| Compound | Symmetry | Case | Method | Remark | Result |
|---|---|---|---|---|---|
| the reaction CH2OH* → HCHO* + H* on Cu(111) | - | - | r²SCAN+rVV10//rev-vdW-DF2 | not checked against measurements | reaction energy relative to isolated adsorbed species, without coadsorbate interactions -0.11 eV |
| amorphous multicomponent oxide with In, Ga and Zn cations in a mole ratio of 5:1:3 | - | O atom (bonded to 2 In and 2 Zn at 1.96 to 2.18 Å), defect-free quenched configuration #1 | LAK on r²SCAN geometries | such values missed their lab check; a learned potential made the glass | ¹⁷O C_Q -2.33 MHz |
| titanium nitride | #225 | under [111] uniaxial compressive stress | r²SCAN | - | σ_true (compression positive) at compressive strain ε = 0.8% 3.66 GPa; σ_true (compression positive) at compressive strain ε = 2% 9.19 GPa; σ_true (compression positive) at compressive strain ε = 4% 18.3 GPa; σ_true (compression positive) at compressive strain ε = 6% 27.2 GPa; σ_true (compression positive) at compressive strain ε = 8% 36.3 GPa; σ_true (compression positive) at compressive strain ε = 10% 45.8 GPa |
| bond scission in SiBr₂* yielding SiBr* + Br* on hexagonal MoSi₂(101̄1) terminated by Si atoms | - | - | r²SCAN+rVV10//rev-vdW-DF2 | the same calculation in rev-vdW-DF2 missed its lab check | activation energy (E_a) relative to the adsorbed reactant state 0.21 eV; transition-state energy relative to the gas-phase reactant -2.58 eV |
| Au(111) substrate with a pseudomorphic Ir coating | - | 3-ML overlayer | r²SCAN+rVV10 | - | workfunction 5.30 eV; shortest interfacial bond length to substrate Au 2.83 Å; Bader charge q per atom, first atomic layer 0.00 e; magnitude of the Hirshfeld spin moment per top-layer atom 0.00 μB; d-band centre of the outermost atomic layer, referenced to the Fermi energy -1.96 eV |
| bare NiAl(110) surface | - | Cl atom (bonded to 2 Al and Ni of the surface) of reacted SOCl2 (split into OS (on Al and Ni) and 2 × Cl (on Al and Ni)), adsorbate coverage of 1.08 per nm² | RPBE ΔSCF on r²SCAN+rVV10 geometries | its lab check passed, but had no case like this; other products may be lower | Cl 2p3/2 BE (vs. E_F, one-point calibration to experiment) 198.79 eV |
| amorphous InGaO_x (In/Ga = 3/1) | - | In atom (bonded to 4 O and 1 H; to 4 O without the defect; 1.96 Å from the defect) at interstitial H (charge -1; as H on metal; nearest metals In at 1.9 Å, In at 2.0 Å, In at 3.2 Å, In at 3.4 Å and In at 3.5 Å) | LAK on r²SCAN geometries | such values missed their lab check, which had only other elements; a learned potential made the glass; usually not the lowest form at this charge; the sign means little, as η is near 1 | ¹¹⁵In quadrupolar coupling constant C_Q -235 MHz |
| the reaction SiCl3* → SiCl2* + Cl* on Si-terminated CoSi2(111) | - | - | rev-vdW-DF2 | - | Cl–Si distance in the transition state, breaking bond 2.86 Å; absolute value of the transition-state imaginary frequency, frozen slab 78 cm^-1; Bader charge on the adsorbate in the transition state (net) -0.51 e; ΔZPE‡ (forward) -0.02 eV |